- ordered Sn₀.₅Si₀.₅O₂ (space group Pnc2, orthorhombic): optB86b-vdW mh* (harmonic average over directions) 1.938 mₑ
- CdHg₃STe₃ (space group Amm2, orthorhombic), +0.8% biaxial strain in the (001) plane: DFT-r2SCAN average volume per atom 33 Å³/atom